First-principles data

the gas-phase dissociative ionization e⁻ + ZnCl2(py) → ZnCl2 + pyridine⁺ + 2 e⁻, py: pyridine
functional: r2SCAN-D4//ωB97X-D3(BJ)
remark: not checked against measurements
thermochemical threshold at 0 K: 9.95 eV

gas-phase electron-impact dissociative ionization e + SbI2 → SbI⁺ + I + 2e
functional: B2GP-PLYP-D3(BJ)//ωB97X-D3(BJ)
remark: not checked against measurements
thermochemical threshold at 0 K: 9.99 eV

gas-phase electron-impact dissociative ionization e + ZrF4(OH2) → ZrF3(OH2)⁺ + F + 2e
functional: ωB97M-V//ωB97X-D3(BJ)
remark: not checked against measurements
thermochemical threshold at 0 K: 12.97 eV

gas-phase reaction e + NbF3 → NbF2 + F⁺ + 2e
functional: ωB97M-V//ωB97X-D3(BJ)
remark: not checked against measurements; a ground state's spin is unsure
thermochemical threshold at 0 K: 23.15 eV

gas-phase ion-pair formation e⁻ + Si(nBu)Cl2 → SiCl2⁻ + nBu⁺ (rearranged) + e⁻
functional: CCSD(T)//ωB97X-D3(BJ)
remark: not checked against measurements
thermochemical threshold at 0 K: 7.89 eV

gas-phase dissociative ionization e⁻ + ZnMe(hfac) → Zn(hfac) + CH3⁺ + 2 e⁻, hfac: hexafluoroacetylacetonato
functional: ωB97M-V//ωB97X-D3(BJ)
remark: not checked against measurements
thermochemical threshold at 0 K: 12.94 eV

the gas-phase dissociative electron attachment e⁻ + MgCl(NHMe) → MgCl⁻ + NHMe
functional: PBE0-D3(BJ)//ωB97X-D3(BJ)
remark: not checked against measurements
thermochemical threshold at 0 K: 1.40 eV

gas-phase dissociative ionization e⁻ + InH(NEtMe) → In(NEtMe) + H⁺ + 2 e⁻
functional: ωB97M-V//ωB97X-D3(BJ)
remark: not checked against measurements
thermochemical threshold at 0 K: 14.55 eV

gas-phase electron-impact dissociative ionization e + CClBr → CCl⁺ + Br + 2e
functional: ωB97M-V//ωB97X-D3(BJ)
thermochemical threshold at 0 K: 11.35 eV

the gas-phase dissociative electron attachment e⁻ + CoMe → Co⁻ + CH3
functional: PBE0-D3(BJ)//ωB97X-D3(BJ)
remark: not checked against measurements
thermochemical threshold at 0 K: 1.48 eV

MoOCl2(OH2) + O⁻ channel of DEA to gaseous MoO2Cl2(OH2)
functional: B2GP-PLYP-D3(BJ)//ωB97X-D3(BJ)
remark: not checked against measurements
thermochemical threshold at 0 K: 4.64 eV

gas-phase dissociative ionization e⁻ + Hdmpd → CH3CCHC(CH2)CH3 + CH3⁺ + 2 e⁻, parent molecule: 2,4-dimethyl-1,3-pentadiene
functional: CCSD(T)//ωB97X-D3(BJ)
thermochemical threshold at 0 K: 13.87 eV